crystal  symmetry  functional  calculated E_gap [eV]
Ga4BP5  R3m  vdW-DF2  0.50